Relaxed structures from a DFT study of interstitial K at the 90° Shockley partial in Si (Fd-3m)

They can include metastable forms and reference structures, such as a clean host or a free molecule. Learned potentials proposed many of the starting structures, and made any amorphous part.

The defect in the dipole's cell (KSi576, net moment 1 μB), relaxed in r2SCAN:
577
Lattice="18.8433 -18.9121 -0.0004 21.0148 18.9121 -0.0003 0 0 15.3992" pbc="T T T"
Si 16.449 -13.014 0.031
Si 23.086 -12.987 0.042
Si 18.664 -12.216 0.033
Si 25.256 -12.146 0.041
Si 11.918 -9.875 0.023
Si 25.226 -9.811 0
Si 7.473 -6.66 0.041
Si 9.704 -5.798 0.039
Si 31.787 -2.82 0.004
Si 38.174 -0.4 0.046
Si 35.969 0.394 0.041
Si 32.92 6.631 0.021
Si 26.244 9.055 0.001
Si 28.484 9.855 0.021
Si 15.177 12.195 0.02
Si 21.766 12.201 0.023
Si 23.98 12.992 0.036
Si 17.331 15.256 0
Si 19.482 16.135 0.048
Si 21.018 -16.154 0.082
Si 16.551 -15.375 0.073
Si 9.698 -3.38 0.062
Si 5.085 -2.75 0.094
Si 35.351 2.711 0.081
Si 8.645 2.904 0.128
Si 4.348 3.572 0.092
Si 23.893 15.352 0.07
Si 4.77 -0.392 0.242
Si 2.523 0.404 0.156
Si 9.096 0.625 0.522
Si 11.358 0.633 1.426
Si 15.723 -0.401 1.703
Si 19.869 -3.558 1.848
Si 13.141 -3.484 1.825
Si 15.437 -2.749 1.828
Si 22.32 -0.391 1.81
Si 28.573 -0.437 1.782
Si 17.978 0.391 1.776
Si 24.55 0.412 1.797
Si 18.262 2.741 1.83
Si 11.769 2.916 1.787
Si 20.497 3.542 1.849
Si 13.981 3.602 1.81
Si 14.045 5.942 1.85
Si 15.262 -12.289 1.947
Si 15.258 -9.897 1.92
Si 21.941 -9.844 1.923
Si 28.53 -9.768 1.877
Si 17.495 -9.093 1.915
Si 10.802 -9.043 1.947
Si 24.137 -9.029 1.919
Si 17.534 -6.722 1.88
Si 24.152 -6.684 1.89
Si 30.767 -6.74 1.881
Si 13.077 -5.867 1.876
Si 19.766 -5.92 1.88
Si 26.356 -5.899 1.876
Si 32.942 -5.866 1.936
Si 26.415 -3.555 1.859
Si 28.624 -2.808 1.866
Si 22.1 -2.747 1.851
K 33.459 -0.004 1.892
Si 24.911 2.752 1.863
Si 27.206 3.497 1.869
Si 20.617 5.899 1.878
Si 27.301 5.871 1.902
Si 29.564 6.627 1.94
Si 16.25 6.709 1.871
Si 22.848 6.695 1.891
Si 9.69 6.823 1.867
Si 29.593 9.029 1.947
Si 16.277 9.054 1.903
Si 22.894 9.057 1.918
Si 11.919 9.846 1.878
Si 18.484 9.834 1.914
Si 25.124 9.844 1.93
Si 18.463 12.182 1.945
Si 17.709 -16.157 1.994
Si 19.904 -15.356 2.001
Si 19.787 -13.001 1.961
Si 21.983 -12.198 1.961
Si 10.822 -6.636 1.952
Si 6.323 -5.89 1.972
Si 6.258 -3.518 2.007
Si 32.896 -3.482 1.969
Si 35.183 -2.92 1.977
Si 8.476 -2.653 2.022
Si 30.713 0.397 2.008
Si 39.097 0.402 2.049
Si 31.583 2.664 1.953
Si 5.447 2.773 2.028
Si 34.016 3.359 1.971
Si 7.571 3.674 2.04
Si 34.025 5.784 1.953
Si 7.512 6.008 1.971
Si 25.112 12.213 1.958
Si 20.657 12.989 1.955
Si 20.567 15.346 1.987
Si 22.762 16.143 2.004
Si 36.106 -0.786 2.075
Si 1.478 -0.406 2.084
Si 5.83 0.426 2.192
Si 8.103 -0.312 2.381
Si 12.366 -0.307 3.422
Si 14.654 0.404 3.603
Si 12.022 -2.652 3.741
Si 19.037 -0.407 3.718
Si 21.278 0.404 3.747
Si 27.672 0.371 3.742
Si 14.982 2.75 3.729
Si 10.768 3.768 3.737
Si 18.62 -9.864 3.844
Si 25.222 -9.817 3.846
Si 14.152 -9.076 3.84
Si 20.834 -9.064 3.842
Si 27.418 -9.036 3.804
Si 14.186 -6.69 3.804
Si 20.858 -6.707 3.811
Si 27.417 -6.716 3.794
Si 29.637 -6.031 3.786
Si 16.437 -5.919 3.8
Si 23.069 -5.902 3.811
Si 29.636 -3.724 3.771
Si 16.534 -3.553 3.761
Si 23.153 -3.549 3.785
Si 18.79 -2.762 3.771
Si 25.363 -2.757 3.785
Si 25.483 -0.401 3.77
Si 28.254 2.685 3.834
Si 21.571 2.753 3.779
Si 17.202 3.538 3.758
Si 23.826 3.55 3.794
Si 17.312 5.895 3.791
Si 23.947 5.911 3.818
Si 10.774 6.074 3.78
Si 19.53 6.687 3.807
Si 26.199 6.683 3.832
Si 12.992 6.75 3.78
Si 19.573 9.042 3.837
Si 12.997 9.071 3.801
Si 21.786 9.841 3.848
Si 15.188 9.86 3.821
Si 21.019 -16.156 3.935
Si 16.529 -15.385 3.894
Si 16.435 -13.024 3.875
Si 23.084 -12.99 3.891
Si 18.653 -12.224 3.876
Si 25.255 -12.15 3.889
Si 11.914 -9.881 3.866
Si 7.475 -6.661 3.892
Si 9.705 -5.798 3.889
Si 9.7 -3.381 3.912
Si 5.087 -2.751 3.944
Si 31.753 -2.807 3.926
Si 35.318 2.705 3.89
Si 30.594 3.416 3.944
Si 4.348 3.57 3.943
Si 30.658 5.815 3.899
Si 32.913 6.622 3.881
Si 26.243 9.059 3.856
Si 28.484 9.854 3.876
Si 15.164 12.203 3.855
Si 21.767 12.2 3.877
Si 17.374 12.929 3.901
Si 23.981 12.99 3.889
Si 23.895 15.349 3.925
Si 19.46 16.13 3.927
Si 38.046 -0.414 3.999
Si 2.529 0.403 4.018
Si 8.645 2.903 3.977
Si 17.307 15.255 3.963
Si 4.775 -0.393 4.093
Si 35.78 0.374 4.093
Si 31.07 -0.568 4.255
Si 9.098 0.625 4.372
Si 11.358 0.634 5.275
Si 28.929 -0.636 5.407
Si 15.722 -0.401 5.557
Si 17.977 0.391 5.637
Si 11.768 2.917 5.637
Si 28.515 -9.783 5.727
Si 30.727 -6.769 5.722
Si 17.544 -6.706 5.731
Si 24.145 -6.703 5.737
Si 13.079 -5.868 5.725
Si 19.774 -5.912 5.733
Si 26.349 -5.935 5.721
Si 19.873 -3.553 5.705
Si 26.393 -3.605 5.704
Si 13.142 -3.485 5.674
Si 28.604 -2.927 5.688
Si 15.437 -2.75 5.679
Si 22.103 -2.746 5.713
Si 22.308 -0.392 5.697
Si 24.53 0.419 5.714
Si 18.261 2.74 5.683
Si 24.902 2.758 5.732
Si 20.496 3.542 5.707
Si 13.979 3.603 5.66
Si 14.043 5.943 5.701
Si 20.616 5.9 5.732
Si 16.246 6.713 5.714
Si 22.848 6.696 5.747
Si 9.682 6.812 5.717
Si 16.273 9.06 5.743
Si 11.897 9.825 5.723
Si 17.69 -16.161 5.834
Si 19.888 -15.357 5.843
Si 13.079 -13.043 5.802
Si 19.779 -13.003 5.807
Si 15.306 -12.231 5.796
Si 21.977 -12.204 5.808
Si 15.283 -9.858 5.769
Si 21.935 -9.851 5.771
Si 17.513 -9.07 5.765
Si 10.806 -9.045 5.796
Si 24.131 -9.043 5.768
Si 10.825 -6.637 5.801
Si 32.904 -5.956 5.784
Si 6.324 -5.891 5.823
Si 32.843 -3.62 5.831
Si 34.996 -2.795 5.84
Si 31.922 2.672 5.833
Si 27.192 3.516 5.762
Si 34.163 3.495 5.823
Si 27.298 5.885 5.768
Si 7.506 6.001 5.821
Si 29.56 6.643 5.819
Si 29.593 9.039 5.808
Si 22.894 9.057 5.772
Si 18.485 9.823 5.772
Si 25.125 9.844 5.786
Si 18.469 12.165 5.817
Si 25.113 12.213 5.811
Si 20.657 12.987 5.807
Si 20.573 15.343 5.847
Si 6.259 -3.518 5.858
Si 8.477 -2.653 5.872
Si 1.478 -0.409 5.936
Si 39.105 0.406 5.928
Si 5.446 2.77 5.878
Si 7.569 3.67 5.889
Si 22.766 16.142 5.857
Si 34.583 -0.458 5.951
Si 5.833 0.424 6.043
Si 32.269 0.324 6.06
Si 8.105 -0.312 6.231
Si 12.364 -0.308 7.27
Si 28.032 0.305 7.438
Si 25.726 -0.396 7.545
Si 14.649 0.405 7.452
Si 29.638 -6.039 7.646
Si 29.642 -3.736 7.629
Si 16.535 -3.549 7.614
Si 23.188 -3.533 7.636
Si 18.792 -2.759 7.627
Si 12.023 -2.652 7.59
Si 25.41 -2.741 7.627
Si 19.035 -0.405 7.582
Si 21.278 0.403 7.623
Si 28.372 2.657 7.634
Si 14.978 2.751 7.579
Si 21.572 2.752 7.637
Si 17.196 3.542 7.605
Si 10.768 3.768 7.588
Si 17.307 5.9 7.638
Si 10.773 6.074 7.631
Si 12.989 6.754 7.63
Si 16.453 -13.002 7.726
Si 23.082 -12.99 7.74
Si 18.667 -12.21 7.727
Si 25.252 -12.151 7.739
Si 11.924 -9.867 7.719
Si 18.632 -9.85 7.695
Si 25.221 -9.818 7.698
Si 14.162 -9.063 7.691
Si 20.846 -9.053 7.693
Si 27.417 -9.038 7.658
Si 7.476 -6.658 7.744
Si 14.19 -6.681 7.656
Si 20.875 -6.695 7.661
Si 27.418 -6.718 7.651
Si 16.441 -5.913 7.652
Si 23.09 -5.889 7.661
Si 9.708 -5.799 7.738
Si 30.713 3.38 7.747
Si 23.828 3.551 7.66
Si 30.704 5.793 7.733
Si 23.948 5.911 7.675
Si 32.942 6.644 7.73
Si 19.527 6.684 7.66
Si 26.201 6.682 7.696
Si 19.572 9.037 7.692
Si 12.993 9.077 7.651
Si 26.246 9.059 7.712
Si 15.192 9.845 7.672
Si 21.783 9.842 7.698
Si 28.485 9.86 7.732
Si 15.165 12.179 7.702
Si 21.767 12.2 7.728
Si 17.35 12.985 7.72
Si 23.98 12.993 7.739
Si 21.012 -16.156 7.778
Si 16.555 -15.362 7.754
Si 9.702 -3.382 7.76
Si 31.779 -2.875 7.781
Si 5.089 -2.749 7.794
Si 37.976 -0.409 7.8
Si 35.717 0.387 7.822
Si 35.358 2.741 7.756
Si 8.645 2.904 7.828
Si 4.343 3.57 7.789
Si 17.265 15.336 7.758
Si 23.897 15.351 7.774
Si 19.442 16.147 7.76
Si 4.779 -0.392 7.944
Si 2.533 0.405 7.862
Si 31.345 -0.592 8.131
Si 9.103 0.627 8.22
Si 11.36 0.634 9.124
Si 29.136 -0.585 9.296
Si 15.711 -0.4 9.407
Si 13.139 -3.482 9.526
Si 28.668 -2.87 9.544
Si 15.434 -2.748 9.53
Si 22.414 -0.391 9.516
Si 17.96 0.395 9.486
Si 24.693 0.394 9.51
Si 18.252 2.745 9.532
Si 11.768 2.918 9.487
Si 13.978 3.606 9.512
Si 15.32 -12.217 9.648
Si 15.292 -9.847 9.62
Si 21.946 -9.841 9.622
Si 28.516 -9.783 9.58
Si 17.522 -9.06 9.615
Si 10.81 -9.041 9.648
Si 24.141 -9.027 9.619
Si 30.733 -6.765 9.584
Si 17.554 -6.697 9.581
Si 24.166 -6.682 9.59
Si 32.923 -5.98 9.636
Si 13.079 -5.865 9.577
Si 19.786 -5.904 9.582
Si 26.372 -5.901 9.575
Si 26.444 -3.56 9.558
Si 19.891 -3.544 9.552
Si 22.128 -2.739 9.559
Si 24.96 2.743 9.562
Si 20.487 3.543 9.555
Si 27.266 3.464 9.58
Si 27.328 5.849 9.604
Si 14.04 5.947 9.552
Si 20.614 5.896 9.58
Si 16.246 6.709 9.567
Si 22.842 6.7 9.595
Si 9.682 6.812 9.569
Si 16.274 9.053 9.596
Si 22.893 9.06 9.619
Si 11.898 9.829 9.58
Si 18.476 9.842 9.61
Si 25.122 9.85 9.633
Si 18.451 12.194 9.638
Si 20.649 12.993 9.649
Si 17.704 -16.152 9.684
Si 19.899 -15.352 9.695
Si 13.096 -13.027 9.658
Si 19.788 -12.996 9.658
Si 21.984 -12.195 9.659
Si 10.825 -6.634 9.653
Si 6.324 -5.884 9.67
Si 32.877 -3.655 9.68
Si 6.263 -3.515 9.705
Si 35.014 -2.772 9.683
Si 8.481 -2.653 9.72
Si 39.059 0.403 9.714
Si 31.97 2.655 9.684
Si 5.443 2.771 9.726
Si 34.188 3.515 9.678
Si 7.566 3.671 9.739
Si 7.505 6.003 9.671
Si 29.586 6.625 9.651
Si 29.603 9.028 9.65
Si 25.115 12.216 9.658
Si 20.558 15.347 9.68
Si 22.754 16.145 9.696
Si 1.448 -0.405 9.758
Si 34.714 -0.414 9.784
Si 32.462 0.327 9.928
Si 5.848 0.428 9.885
Si 8.114 -0.312 10.078
Si 12.359 -0.306 11.124
Si 14.643 0.406 11.304
Si 12.02 -2.652 11.442
Si 19.052 -0.404 11.405
Si 25.802 -0.378 11.424
Si 28.168 0.273 11.403
Si 21.304 0.4 11.422
Si 14.977 2.751 11.429
Si 10.767 3.767 11.438
Si 18.638 -9.844 11.545
Si 25.227 -9.81 11.549
Si 14.165 -9.06 11.542
Si 20.852 -9.046 11.543
Si 27.422 -9.024 11.509
Si 14.192 -6.678 11.506
Si 20.884 -6.688 11.511
Si 27.43 -6.701 11.504
Si 29.647 -6.005 11.504
Si 16.444 -5.91 11.5
Si 23.099 -5.879 11.511
Si 29.677 -3.693 11.497
Si 16.538 -3.547 11.46
Si 23.209 -3.523 11.484
Si 18.796 -2.756 11.468
Si 25.432 -2.717 11.479
Si 28.396 2.642 11.5
Si 21.58 2.751 11.468
Si 17.195 3.544 11.459
Si 23.838 3.545 11.475
Si 17.306 5.902 11.492
Si 23.951 5.907 11.509
Si 10.772 6.073 11.481
Si 19.526 6.686 11.502
Si 26.204 6.678 11.517
Si 12.988 6.756 11.483
Si 19.572 9.038 11.525
Si 12.992 9.079 11.507
Si 26.247 9.056 11.548
Si 15.196 9.837 11.528
Si 21.783 9.843 11.544
Si 21.015 -16.152 11.629
Si 16.569 -15.354 11.606
Si 16.462 -12.994 11.578
Si 23.085 -12.985 11.591
Si 18.675 -12.204 11.579
Si 25.256 -12.145 11.59
Si 11.928 -9.864 11.571
Si 7.474 -6.655 11.589
Si 9.706 -5.798 11.589
Si 9.699 -3.381 11.613
Si 31.829 -2.858 11.608
Si 5.09 -2.749 11.637
Si 38.034 -0.404 11.645
Si 35.378 2.746 11.611
Si 30.73 3.377 11.581
Si 4.346 3.574 11.641
Si 30.715 5.791 11.576
Si 32.95 6.649 11.581
Si 28.484 9.863 11.567
Si 15.174 12.167 11.558
Si 21.768 12.201 11.567
Si 17.356 12.982 11.566
Si 23.981 12.993 11.582
Si 17.276 15.332 11.594
Si 23.898 15.351 11.611
Si 19.452 16.146 11.608
Si 2.544 0.409 11.676
Si 35.803 0.4 11.68
Si 8.643 2.903 11.677
Si 4.784 -0.391 11.773
Si 31.459 -0.558 11.873
Si 9.096 0.626 12.075
Si 11.354 0.634 12.979
Si 15.722 -0.4 13.25
Si 22.368 -0.389 13.345
Si 17.978 0.392 13.32
Si 24.616 0.406 13.31
Si 11.767 2.917 13.338
Si 28.517 -9.778 13.43
Si 17.551 -6.699 13.43
Si 24.17 -6.677 13.441
Si 30.729 -6.749 13.442
Si 13.079 -5.866 13.427
Si 19.782 -5.905 13.429
Si 26.377 -5.889 13.428
Si 13.141 -3.483 13.375
Si 19.886 -3.546 13.396
Si 26.453 -3.546 13.41
Si 28.677 -2.85 13.421
Si 15.436 -2.749 13.377
Si 22.12 -2.739 13.398
Si 29.248 -0.573 13.38
Si 18.262 2.742 13.377
Si 24.927 2.75 13.396
Si 20.498 3.543 13.395
Si 27.217 3.495 13.388
Si 13.978 3.604 13.362
Si 14.042 5.944 13.401
Si 20.616 5.901 13.425
Si 27.308 5.87 13.436
Si 16.246 6.713 13.423
Si 22.848 6.695 13.437
Si 9.682 6.815 13.419
Si 11.896 9.841 13.433
Si 17.707 -16.152 13.539
Si 13.102 -13.025 13.511
Si 19.79 -12.992 13.511
Si 15.324 -12.216 13.5
Si 21.987 -12.192 13.511
Si 15.293 -9.847 13.471
Si 21.948 -9.837 13.474
Si 17.522 -9.061 13.466
Si 10.807 -9.042 13.496
Si 24.144 -9.022 13.47
Si 10.824 -6.635 13.503
Si 32.926 -5.982 13.489
Si 6.321 -5.889 13.52
Si 32.88 -3.66 13.518
Si 35.027 -2.805 13.53
Si 39.166 0.42 13.513
Si 31.981 2.681 13.52
Si 34.201 3.518 13.532
Si 7.506 6.003 13.521
Si 29.563 6.649 13.467
Si 29.594 9.043 13.487
Si 16.275 9.059 13.456
Si 22.893 9.057 13.466
Si 18.486 9.823 13.451
Si 25.124 9.844 13.477
Si 18.473 12.165 13.466
Si 25.111 12.213 13.506
Si 20.662 12.986 13.495
Si 20.581 15.341 13.517
Si 22.773 16.143 13.539
Si 19.9 -15.347 13.551
Si 6.256 -3.516 13.555
Si 8.474 -2.652 13.571
Si 1.517 -0.404 13.591
Si 34.794 -0.449 13.615
Si 5.443 2.771 13.576
Si 7.567 3.671 13.589
Si 5.824 0.424 13.737
Si 32.592 0.38 13.665
Si 8.098 -0.312 13.93
Si 12.365 -0.307 14.971
Si 27.854 0.342 15.119
Si 31.139 -0.573 15.195
Si 14.654 0.404 15.15
Si 16.438 -5.916 15.349
Si 16.535 -3.551 15.309
Si 23.179 -3.535 15.331
Si 18.792 -2.76 15.315
Si 12.021 -2.652 15.29
Si 25.394 -2.733 15.322
Si 19.042 -0.406 15.255
Si 25.607 -0.381 15.255
Si 21.287 0.403 15.27
Si 14.982 2.749 15.277
Si 28.286 2.677 15.317
Si 21.576 2.752 15.32
Si 30.61 3.43 15.348
Si 17.202 3.539 15.305
Si 23.833 3.545 15.328
Si 10.768 3.769 15.289
Si 17.311 5.897 15.341
Si 10.775 6.075 15.33
Si 12.992 6.754 15.331
Si 18.628 -9.856 15.396
Si 14.155 -9.071 15.391
Si 20.842 -9.055 15.393
Si 27.42 -9.026 15.359
Si 14.187 -6.686 15.357
Si 20.87 -6.698 15.36
Si 27.423 -6.704 15.356
Si 29.639 -6.009 15.373
Si 23.083 -5.889 15.358
Si 29.65 -3.698 15.369
Si 30.666 5.824 15.39
Si 23.949 5.907 15.36
Si 19.53 6.688 15.354
Si 26.202 6.677 15.37
Si 19.573 9.043 15.382
Si 12.998 9.077 15.351
Si 21.786 9.842 15.395
Si 15.193 9.855 15.388
Si 17.386 12.929 15.392
